Simulation summary

According to RPBE//rev-vdW-DF2, the reaction Ru(Me-amd)2(CO)2* + H* → Ru(Me-amd)(CO)2* + HMe-amd* on Ru(0001) precovered with 5.0 H per nm² (1.59 nm² cell, HMe-amd: N,N'-dimethylacetamidine, Me-amd: N,N'-dimethylacetamidinate) (remark: the saddle has no imaginary mode on a rigid slab; the search may have missed a lower arrangement of the layer; the barrier may be too low, as DFT didn't follow the whole path; DFT didn't follow the whole path) has an activation energy E_a (reference: reactants adsorbed separately) of 0.52 eV.
According to r2SCAN+rVV10//rev-vdW-DF2, Ta(CH3CH(CH2)CH3)Cl4* + H* → TaCl4* + CH3CH(CH3)CH3* on the Al-terminated Al3Ta(110) surface (remark: the same calculation in rev-vdW-DF2 missed its lab check; a lower minimum lies just before the saddle) has an activation energy E_a (reference: reactants adsorbed separately) of 0.22 eV.
According to optB88-vdW//rev-vdW-DF2, the reaction Ru(EtCp)* + H* → Ru* + EtCpH* on Ru/Si-terminated CsCl-type RuSi(110) (EtCpH: 1-ethylcyclopentadiene) (remark: the same calculation in rev-vdW-DF2 missed its lab check; the saddle has no imaginary mode on a rigid slab; close to its periodic image, so may depend on the cell's size; the saddle is only one stage's, and another may be higher; the barrier may be too low, as DFT didn't follow the whole path; DFT didn't follow the whole path) has an activation energy E_a (reference: reactants adsorbed separately) of 2.60 eV.
At the RPBE//rev-vdW-DF2 level, the surface reaction HF* + O* → OH* + F* on the Ir(211) surface shows an activation energy E_a (reference: reactants adsorbed separately) of 0.20 eV.
According to RPBE//rev-vdW-DF2, the reaction cyclo[C(CH)CHCHCHCH]* + O* → cyclo[C(C)CHCHCHCH]* + OH* on Rh(111) has an activation energy E_a (reference: reactants adsorbed separately) of 1.42 eV.
At the RPBE//rev-vdW-DF2 level, the reaction Ni(tmeda)Cl2* + SiI3* → Ni(tmeda)Cl* + SiClI3* on Si-terminated NiSi2(111) (tmeda: tetramethylethylenediamine) (remark: the path may rise further; only an estimate, as no saddle converged) shows an activation energy E_a (reference: reactants adsorbed separately) of 0.72 eV.
At the r2SCAN+rVV10//rev-vdW-DF2 level, the reaction Ti(N(CH3)2)2Cl2* + Al(CH3)2* → Ti(N(CH3)2)2Cl* + Al(CH3)2Cl* on Al-terminated Al3Ti(110) (remark: the same calculation in rev-vdW-DF2 missed its lab check; may include the slab's own magnetism; further bonds break past the saddle) shows an activation energy E_a (reference: reactants adsorbed separately) of 0.61 eV.
At the r2SCAN+rVV10//rev-vdW-DF2 level, CH3CH(CH3)NC(CH3)NC(CH2)CH2* + O* -> CH3C(CH3)NC(CH3)NC(CH2)CH2* + OH* on Cu (111) (remark: the same calculation in rev-vdW-DF2 missed its lab check) shows an activation energy E_a (reference: reactants adsorbed separately) of 1.15 eV.